When ordered ZnSe0.4Te0.6 [#160] is calculated with DFT-PBEsol, the mean atomic volume is 25.7 Å^3/atom. When NiPdGeSi(100) surface [#31] (6.9 Å slab) is calculated with DFT-PBEsol, the mean distance to the closest neighbouring atom is 2.319 Å, the z_max − z_min of the slab's atomic positions is 5.212 Å and the shortest interatomic distance d_min is 2.259 Å. We ran DFT-PBEsol on PdPtGeSi [#31] and found that its formation energy is -0.60 eV atom⁻¹. We ran HSE03 on ordered AlP0.5As0.5(11-20) surface [#160] (7.9 Å slab) and found that its ionization energy is 5.90 eV. When a neutral Si antisite on the Ge site (Si_Ge) (next to 4 Ge) in ordered Ge0.4Si0.6 [#160] (40-atom supercell) is calculated with GFN1-xTB (tight binding), the calculated largest energy gap near the Fermi level is 0.391 eV and the calculated electronic gap between occupied and empty levels is 0.391 eV. We ran DFT-PBEsol on Zn2Cd2Se3Te(010) surface [#8] (10.5 Å slab) and found that its EA is 4.07 eV. We ran PBE+D3(BJ) on a sheet of Ga2TeSe [P63mc] (3 layers) and found that its electron effective mass is 0.14 m0. We ran DFT-PBE on SnSi2Ge3(010) surface [#44] (H-capped slab of thickness 6.1 Å) and found that its EA is 3.18 eV. When S-site P (P_S) in Hf2SSeTe2 [#156] (site fraction 1/4) is calculated with PBE+D3(BJ), the unit cell dimension a is 3.763 Å, the c lattice constant is 12.60 Å, the mean dopant-site bond length (CN = 3) is 2.517 Å and the volume change per atom is -0.402 %. When a freestanding sheet of BN [#42] (3-layer slab) is calculated with HSE06@PBE, the calculated electronic band gap is 5.08 eV. As measured, BN (hexagonal, P63/mmc) has a band gap of 5.9 eV (monolayer, 298 K, approximate value). We ran r2SCAN+rVV10 on Cd-site Ga (Ga_Cd) in ordered Cd0.25Hg0.75Te [#215] (site fraction 1/4) and found that its calculated electronic gap between occupied and empty levels is 0.000 eV. When rammelsbergite (NiAs2) is calculated with DFT-PBE, the N(E) within ~0.4 eV of E_F is 0.339 states/eV per atom.